{"formula": "free-standing ZrO2 slab (parent phase: monoclinic P21/c, orientation: (-111), cation layers: 6)", "case": "clean film with 2 Sm on the Zr sublattice and 1 O vacancy per cell (A = 44 Å²), Sm in the second-outermost cation layer", "xc": "r2SCAN+rVV10", "remark": "not checked against measurements; includes a move of the O vacancy to the surface", "mean effective co-ordination number of samarium": 7.25, "average nearest-neighbor bond length of Sm [Å]": 2.348, "average Bader effective charge of Sm [e]": 2.14, "min. Sm–Sm pair distance [Å]": 3.68, "separation of the closest Sm–V_O pair [Å]": 4.62, "mean bond-vector change far from the dopant atoms [Å]": 0.08}